Q: What does rigid-ion Morse (force field) give for BaSrTi2O6 (P4mm) (-0.8% biaxial strain in the (001) plane) (remark: doubtful)?
A: The cell volume per atom is 12.4 Å3/atom.